First-principles data

| Formula | Space group | System | Theory | Electronic DOS in a window of about ±0.4 eV centered on the Fermi energy [states/eV per atom] |
|---|---|---|---|---|
| ZrPtIn5 | P4/mmm, tetragonal | neutral missing indium atom (11-fold site), 28-atom host supercell | r2SCAN | 0.388 |
| Ta3W2Mo3P8 | Pm, monoclinic | neutral antisite tungsten on the tantalum sublattice (site 2 of 3), 32-atom host supercell | r2SCAN | 0.395 |